The neutral V$_{In}$ defect (site 5 of 5) in In$_{5}$NP$_{2}$As$_{2}$ in Cm (30-atom cell) was studied in r²SCAN, where its computed occupied-unoccupied gap equals 0.000 eV.